Compound & Symmetry & Case & Theory & Remark & Result \\
\hline
Li$_{3}$NaSiO$_{4}$ & I4$_{1}$/a, no. 88 & point defect P$_{\mathrm{Si}}$, under the most favorable growth conditions for the defect & r²SCAN with HSE06 band edges & further charges may be stable & energy of formation for net charge +1 with the electron chemical potential at the VBM -3.73 eV; energy of formation for net charge -1 with the electron chemical potential at the VBM 8.11 eV \\
MgHg2Cd2Te5 & I-4m2 & (100) surface, ending in MgHg2Cd2Te5 over MgHg2Cd2Te5 & r²SCAN+rVV10 & - & surface energy per unit area 0.34 J m⁻² \\
YAG (Y3Al5O12) & Ia-3d & interstitial Y, in the growth that favours it most & r²SCAN with HSE06 band edges & - & energy of formation for net charge +3 with the electron chemical potential at the VBM -6.94 eV; energy of formation for net charge +2 with the electron chemical potential at the VBM -2.19 eV; energy of formation for net charge 0 with the electron chemical potential at the VBM 9.30 eV \\
quartz-type gallium orthoarsenate & - & point defect Ga$_{\mathrm{i}}$, under the most favorable growth conditions for the defect & r²SCAN with HSE06 band edges & further charges may be stable & E$_{form}$ (E$_{F}$ at midgap) 3.04 eV \\
Sr3GaAlSn2 & Imm2 & (101) surface, ending in Al over Ga & DFT (r2SCAN) & - & vacuum work function 3.61 eV \\
Sc$_{4}$Se$_{3}$S (1 1 0) surface & Cmmm, no. 65 & outermost layer half a plane of Se, subsurface 2 Sc & DFT (r2SCAN) & - & vacuum work function 4.57 eV \\
Ti2Cu3 & P4/nmm & neutral Ti vacancy, site 2c at 0.25 0.25 0.65, Ti-rich & DFT (r2SCAN) & - & formation energy of the unrelaxed defect 2.52 eV; net magnetic moment change Δμ 1.4 Bohr magnetons \\
Nb$_{6}$LuCl$_{18}$ & R$\bar{3}$, no. 148 & point defect V$_{\mathrm{Cl}}^{×}$, Wyckoff site 18f, x = 0.03, y = 0.25, z = 0.94, Cl-rich chemical potential & r²SCAN+rVV10 & - & ΔE$_{f}$ 3.21 eV \\
Au$_{5}$Ca (1 0 0) surface & F$\bar{4}$3m, no. 216 & outermost layer half a plane of Au, subsurface 2 Au & DFT (r2SCAN) & - & change in distance of the outermost Au atoms from the slab midplane on relaxation -0.52 angstrom \\
baddeleyite-type hafnium dioxide & - & Mg$_{\mathrm{Hf}}$-Mg$_{\mathrm{Hf}}$ & hybrid DFT (HSE06) & - & association energy (energy released on pairing) for Mg$_{\mathrm{Hf}}$′′ + Mg$_{\mathrm{Hf}}^{×}$ ⇌ (Mg$_{\mathrm{Hf}}$–Mg$_{\mathrm{Hf}}$)′′ 0.67 eV \\
wurtzite gallium(III) nitride & P6$_{3}$mc, no. 186 & P$_{\mathrm{N}}$-Cd$_{\mathrm{Ga}}$ & hybrid DFT (HSE06) & Cd_Ga–P_N(+5) can rearrange into a lower defect; Cd_Ga–P_N(+5) may not be converged; Cd_Ga–P_N can rearrange into a lower defect & total spin moment for q = +5 0 Bohr magnetons \\
Al$_{2}$Sr$_{3}$P$_{4}$ & C2/c, no. 15 & point defect O$_{\mathrm{P}}$, Wyckoff position 8f (0.16, 0.08, 0.58) & r²SCAN with HSE06 band edges & - & zero-phonon line for hole capture in charge state 0 1.74 eV; relaxation energy E$_{rel}$ (hole capture, initial charge 0) 1.01 eV; mean phonon energy E$_{ph}$ for capture of a hole by the 0 charge state 24 meV; ΔE$_{b}$ (classical, nonradiative hole capture, q = 0) 0.14 eV; PL peak position for radiative hole capture by the 0 charge state 0.74 eV; PL FWHM (300 K, hole capture, initial charge 0) 0.56 eV \\
vacancy-ordered double perovskite cesium hexaiodotellurate & - & point defect Sr$_{\mathrm{Cs}}$ & r²SCAN+rVV10 with HSE06 band edges & further charges may be stable & zero-phonon line for hole capture in charge state 0 1.40 eV; relaxation energy E$_{rel}$ (hole capture, initial charge 0) 0.60 eV; mean phonon energy E$_{ph}$ for capture of a hole by the 0 charge state 10 meV; lower limit on the Huang–Rhys factor for hole capture by a center of charge 0 60.5; ΔE$_{b}$ (classical, nonradiative hole capture, q = 0) 0.26 eV; PL peak position for radiative hole capture by the 0 charge state 0.80 eV \\
W$_{2}$MgO$_{6}$ (2 1 0) surface & Pmn2$_{1}$, no. 31 & outermost layer O, subsurface O and W$_{2}$O & r²SCAN+U & - & mean in-plane tensile surface stress -0.2 N/m \\
Ir$_{3}$Ge$_{7}$ & Im$\bar{3}$m, no. 229 & single antimony impurity atom & DFT (r2SCAN) & it replaces Ge & dissolution energy at saturation 1.05 eV; volume change 9.3 Å³ per solute atom \\
Ga1.5Al0.5Se3 & Cc & random alloy & hybrid DFT (HSE06) & - & band gap from the valence band maximum to the conduction band edge near k = (0.36, 1, −0.37) 2.58 eV; gap from the valence-band maximum to the conduction-band edge at zone-boundary k = (0.5, 0.5, −0.5) 2.70 eV \\
Nb2P4O15 & P21 & W on Nb's site, site 2a at 0.22 0.98 0.9 & hybrid DFT (HSE06) & further charges may be stable & (+/0) level relative to the valence band maximum 3.32 eV; (+/0) level's depth below the conduction band minimum 2.02 eV \\
trimagnesium diarsenide & Ia$\bar{3}$, no. 206 & point defect Cu$_{\mathrm{Mg}}$ & r²SCAN with HSE06 band edges & further charges may be stable & no. of unpaired e⁻ (charge 0) 1; no. of unpaired e⁻ (charge -1) 0.00 \\
wolframite-type scandium orthotantalate & - & point defect N$_{\mathrm{O}}$, 4g (0.28, 0.39, 0.06) & hybrid DFT (HSE06) & - & (0/-) level relative to the valence band maximum 2.17 eV; (0/-) level's depth below the conduction band minimum 3.65 eV \\
C$_{14}$H$_{10}$Br$_{2}$Cu$_{2}$N$_{4}$ & C2/c, no. 15 & point defect O$_{\mathrm{N}}$, 8f site at (0.07, 0.27, 0.09), in equilibrium with the host's decomposition products & r²SCAN+rVV10 with HSE06 band edges & further charges may be stable & E$_{form}$ (E$_{F}$ at midgap) 2.07 eV \\
UO2Cl2 & Pnma & O vacancy, site 4c at 0.3 0.25 0.94 & hybrid DFT (HSE06) & further charges may be stable & (+/0) level relative to the valence band maximum 1.62 eV; (+/0) level's depth below the conduction band minimum 1.81 eV \\
triclinic niobium trisulphide & - & point defect V$_{\mathrm{S}}^{×}$, Wyckoff 2i, x = 0.02, y = 0.62, z = 0.81, sulfur-rich growth & r²SCAN+rVV10 & - & formation energy of the unrelaxed defect 1.38 eV; net magnetic moment change Δμ 0.0 Bohr magnetons \\
Zn2Ti3O8 & C2/m & (110) surface, ending in O over O and Zn, from the bulk band edges & hybrid DFT (HSE06) & - & E$_{vac}$ − E$_{VBM}$ 7.65 eV \\
Al$_{3}$AgAs$_{2}$Te$_{2}$ & P$\bar{4}$m2, no. 115 & - & r²SCAN+rVV10 with HSE06 band edges & - & p-type pinning energy E$_{pin}$(p) − E$_{VBM}$ -0.27 eV; n-type pinning energy below the conduction band minimum 1.01 eV \\